DFT results

hydroxylated monoclinic HfO2(-111), with 2.3 terminal OH and 2.3 bridging OH per nm², reaction OH* + HCOOH → O2CH* + H2O (surface group's replacement), 1.31 nm² cell by r2SCAN+rVV10 -> change in zero-point energy from isolated reactants to isolated products -0.06 eV
clean Ta(110), reaction Cl* + H* → HCl (ligand's removal by adsorbed hydrogen; following HCl → Cl* + H*), 1.23 nm² cell by r2SCAN+rVV10 -> zero-point vibrational contribution to the energy of reaction to the separated products -0.04 eV
amorphous phase of HfSiO4, reaction Si-O + NH3 → Si-NH2 + H-O of one molecule with one Si-O bond, at one 1.62 Å bond picked as typical, with the attacked Si bonded to 4 O, and the leaving O to 2 Si at an angle of 133° to the bond by r2SCAN+rVV10 (remark: a learned potential made the glass; other bonds change too; the search may have missed a lower form) -> ΔE_ZPE for the reaction (starting from the free gas and the empty glass) 0.15 eV
F-covered Ge(111) with one adatom bound to each topmost Ge, etch step (*Ge)3GeF + H(g) → (*Ge)2GeHF + *Ge• (H• breaking the Ge-Ge back bond), 1.25 nm² cell by r2SCAN+rVV10 (remark: a structure isn't fully relaxed) -> ΔE_ZPE for forming the product from the separated reactants 0.19 eV
fluorinated α-Al2O3(0001) with 15.3 F/nm², ligand transfer F* + Al(CH3)3 → CH3* + AlF(CH3)2, which hands CH3 to a top Al atom (originally bonded to 3 O and 3 F; already with 1 CH3 in place of as many F), 1.37 nm² cell by r2SCAN+rVV10 (remark: a surface atom is also pulled from its site; other bonds change too; the product has a lower form) -> zero-point vibrational energy correction to the overall reaction energy, separated reactants to separated products 0.01 eV
diamond(100)(2×1) with each dimer atom capped by one H, etch step F2(g) → 2 F (near the surface, with no covalent bond to it), with none of the surface's bonds parted, where those two aren't free atoms, but lie 2.0 Å apart as the molecule's anion (the first reaction of F2 near the C-C back bond of (*C)2(*CH)CH), 1.01 nm² cell by r2SCAN+rVV10 (remark: the gas has taken charge in one state, which semilocal DFT tends to put too low) -> reaction ZPE change, ΔZPE_rxn (product minus separated reactants) -0.02 eV
TiN(100) clean surface, reaction AlMe2* → AlMe* + Me* (further dissociation; following AlMe3 → AlMe2* + Me*; the grafted Al is bonded to one N of the surface), 1.16 nm² cell by r2SCAN+rVV10 (remark: its electronic state is in doubt) -> zero-point energy correction to the reaction energy -0.04 eV
hydroxylated anatase TiO2(001), with 4.7 terminal OH per nm², reaction O-Ti(OiPr)3* → O-TiH(OiPr)2* + Me2C=O (β-hydride elimination; following O-H* + Ti(OiPr)4 → O-Ti(OiPr)3* + iPrOH; the grafted Ti is bonded to one O and one OH of the surface), 1.28 nm² cell by r2SCAN+rVV10 -> zero-point vibrational contribution to the energy of reaction to the separated products -0.23 eV